Calculated properties

Crystal	Symmetry	System	Functional	Remark	Result
a-InGaO (In:Ga = 3:1)	-	O atom (neighbours Ga at 1.93 Å (which has 6 O), Ga at 1.98 Å (5 O), In at 2.24 Å (6 O), In at 2.27 Å (6 O)), quenched, defect-free, sample ID 8	r2SCAN meta-GGA	not checked against measurements; a learned potential made the glass	initial-state contribution to the O 1s binding energy shift from the average over O atoms in the defect-free film -0.33 eV
amorphous In-Ga-Zn oxide (In:Ga:Zn = 2:1:1)	-	In atom (bonded to 5 O and 1 H; to 6 O without the defect; 1.93 Å from the defect) at an O vacancy holding two H (charge 0; as two H on metals; the missing O was bonded to 3 In; nearest metals In at 1.9 Å, In at 2.1 Å, In at 2.3 Å, In at 3.1 Å and Ga at 3.4 Å)	r2SCAN meta-GGA	not checked against measurements; a learned potential made the glass; with the core hole its sign may differ	initial-state contribution to the In 1s binding energy shift from the average over In atoms in the defect-free film -0.12 eV; initial-state chemical shift of the In 1s XPS binding energy from the same atom's defect-free value 0.61 eV
rhombohedral ZnInGaO4	R3m	nitrogen dopant on an oxygen site (N_O), ordered cell, site: O (nearest neighbors 3 Ga, 1 Zn), charge state: -1, defect conc.: 1e20 cm^-3, carrier scattering excluded	r2SCAN + T-matrix and Boltzmann transport	this method missed its lab check on dopants that give free carriers; the real, disordered material conducts heat much less well	mean phonon-defect scattering rate τ⁻¹ at 1.5 THz from the mass perturbation VM alone 0.00040 ns⁻¹
monoclinic ZrO2(-111), bare	-	reaction AlMe2(OiPr) → AlMe(OiPr)* + Me* (dissociative adsorption), lateral cell size 1.33 nm²	transition-state theory on RPBE//r2SCAN+rVV10	r2SCAN+rVV10 missed its lab check on barriers	log10 surface reaction rate constant (s⁻¹, from the adsorbed state, 100 °C) 1.5; log10 surface reaction rate constant (s⁻¹, from the adsorbed state, 200 °C) 3.8; log10 surface reaction rate constant (s⁻¹, from the adsorbed state, 300 °C) 5.4; log10 surface reaction rate constant (s⁻¹, from the adsorbed state, 400 °C) 6.5
t-HfO2 (112) slab in vacuum (P42/nmc, 8 cation layers)	-	hkl for a 3.6 × 3.6 × 5.2 Å cell, 1 O_ads (peroxo) per 36 Å² cell per side	r2SCAN+rVV10	not checked against measurements	avg. bond length of surface O (CN = 2) 2.02 Å; average Bader charge on surface O atoms bonded to 2 cations -1.25 e; avg. bond length of surface O (CN = 3) 2.09 Å; average Bader charge on surface O atoms bonded to 3 cations -1.30 e; mean bond length of μ_2 peroxide O at the surface 2.20 Å; mean Bader charge of O in surface peroxide (O–O) units bound to 2 cations -0.69 e
reaction Rh(acac)(cod)* → Rh(CH3C(O)CHC(CH2)O)(cod)* + H* on Rh(211) precovered with 7.9 NH per nm²	-	1.78 nm² cell, acac: acetylacetonate, cod: 1,5-cyclooctadiene	harmonic transition-state theory on rev-vdW-DF2	this method missed its lab check on clean surfaces' barriers; may be too fast, as any rise to the separated fragments isn't counted	log10 of the forward rate constant in s⁻¹ at 200 °C 0.7; log10 of the forward rate constant in s⁻¹ at 300 °C 2.7; log10 of the forward rate constant in s⁻¹ at 400 °C 4.1
cubic OsSi	Pm-3m	free-standing 1.52 nm diameter [100] nanowire, wire stoichiometry Os21Si21, 42-atom 1D unit cell, axial current, 300 K, resolved by projection on spheres around the atoms	r2SCAN meta-GGA	-	G_undercoordinated/G_total (ballistic) 76.0 %
orthorhombic MoN	Pnma	B trapped at a vacancy of Mo, B adjacent to 3 N, counting the cost of creating the vacancy, α-rhombohedral boron as B source, pure Mo as sink for the removed atom	r2SCAN meta-GGA	not checked against measurements; the defect's cell may have distorted, which slightly raises its energy	energy of solution ΔE_sol (ZPE not included) 1.71 eV